Computed values

[DFT (PBEsol)] Ru5Ni (R32, rhombohedral): ΔHf = 0.06 eV/atom
[AM05] Zr3Fe (Cmcm, orthorhombic), Ru_Fe center, site fraction 1/6: near-Fermi-level density of states (DOS, window half-width ≈ 0.4 eV) = 1.270 states/eV per atom
[LAK] SrTlO2Br (P2_1/m, monoclinic), (010) facet, 8.7 Å thin film (remark: doubtful: it includes the strain energy of another functional's geometry): surface energy γ = 0.44 J/m^2
[SCAN+rVV10] SrHf14Si9 (P1, triclinic), dopants far apart: near-Fermi-level density of states (DOS, window half-width ≈ 0.4 eV) = 0.506 states/eV per atom
[HSE06+D3(BJ)] skippenite (Bi2Se2Te) (R-3m, rhombohedral), I_Se center, site fraction 1/14 (remark: doubtful): energy of substitution = 0.25 eV
[HSE06 hybrid DFT] Pb2CdSSe2 (I4mm, tetragonal), (110) facet, 11.9 Å thin film: computed VBM–CBM gap = 1.11 eV
[DFT (PBEsol)] Ga2PBi (I-42d, tetragonal), (110) facet, 10.4 Å thin film: electron affinity = 4.16 eV
[r2SCAN meta-GGA] ScZrPtPd (F-43m, cubic): mean atomic volume = 18.2 Å³ per atom
[HSE06 hybrid DFT] W3MoCr2 (P4/mmm): computed VBM–CBM gap = 0.00 eV
[DFT (PBEsol)] Nb2W2Mo3 (C2/m, monoclinic), (001) facet, 14.1 Å thin film: computed VBM–CBM gap = 0.00 eV
[DFT (PBEsol)] Ga2GeBi (I-42d): mean atomic volume = 26.9 Å³ per atom
[r²SCAN+SOC] LaAs2 (P2_1/c, monoclinic), (010) facet, 13.7 Å thin film (remark: doubtful): E_vac − EF = 3.38 eV
[rVV10] HgSe (Pnma, orthorhombic), two-dimensional crystal, 2L: CBM effective mass = 0.16 m_0
[r2SCAN meta-GGA] Sc4RuIr3 (I4/mmm, tetragonal), Ru_Ir^{0} center (site 2 of 2), cell size N_atoms = 32: near-Fermi-level density of states (DOS, window half-width ≈ 0.4 eV) = 0.327 states/eV per atom
[r2SCAN meta-GGA] MgSc2Au4In (R-3m): near-Fermi-level density of states (DOS, window half-width ≈ 0.2 eV) = 0.444 states/eV per atom
[r²SCAN+SOC] Nb10LiGa7 (P1, triclinic), mid pair (remark: doubtful: it includes the strain energy of another functional's geometry): pair interaction energy (negative = attractive) = 0.002 eV
[DFT (PBEsol)] ScIn3S6 (P2_1/m, monoclinic), (010) facet, 5.7 Å thin film: electron affinity = 5.15 eV
[PBEsol0] Mg2AsN3 (Cmc21), S substituting for N (next to 1 As), 1 in 24 (remark: doubtful: the cell isn't fully relaxed): computed largest eigenvalue gap in the neighborhood of the Fermi level = 2.812 eV, computed gap between the highest occupied and lowest unoccupied levels = 1.483 eV, net μ_spin per cell = 1 μB, largest single-site spin moment (m_max) = 0.215 μB
[HSE06 hybrid DFT] SrZn3Ga9 (P-1, triclinic), Va_Ga^{0} center (6-fold site), cell size N_atoms = 26: near-Fermi-level density of states (DOS, window half-width ≈ 0.4 eV) = 0.315 states/eV per atom
[DFT-LDA] V3GaN (Cmcm, orthorhombic): near-Fermi-level density of states (DOS, window half-width ≈ 0.4 eV) = 0.789 states/eV per atom
[HISS] Au2SnBi (P-6m2), (11-20) surface, 4.5 Å film (remark: doubtful): E_vac − EF = 4.34 eV
[r2SCAN meta-GGA] CoNi2Cu (P4/mmm, tetragonal): ΔHf = 0.01 eV/atom
[HSE06 hybrid DFT] Ag2FeSnS4 (Fmm2, orthorhombic): computed largest eigenvalue gap in the neighborhood of the Fermi level = 1.396 eV, computed gap between the highest occupied and lowest unoccupied levels = 1.396 eV, largest single-site spin moment (m_max) = 3.396 μB
[DFT (PBEsol)] La2OS2, (010) film, about 8 Å thick (on the ordered crystal's own axes), with Te for the outermost S: ⟨dNN⟩ = 2.628 angstrom, out-of-plane distance between the outermost atoms = 6.878 angstrom, minimum distance d_min from a substitution site to any atom in the rest of the slab = 3.163 angstrom